First-principles data

One Ar atom in amorphous phase of Sc2O3 (at one supercell's bottleneck, with a closest Ar–Sc contact of 2.52 Å and its centre 1.19 Å from the nearest atom of the empty host) was studied in r2SCAN+rVV10 (remark: not checked against measurements; a learned potential made the glass; bonds of the glass change; what the saddle joins is unconfirmed; a lower path may be missing; the top is approximate, as no saddle converged), where its overall permeation barrier along the optimal minimum-energy path (MEP) through the glass, referenced to the isolated gas species equals 5.05 eV, its diffusion barrier (highest point on the lowest-barrier path through the glass, relative to the lowest-energy site) equals 3.54 eV and its zero-point energy (ZPE) correction to the energy barrier for permeation equals 0.03 eV.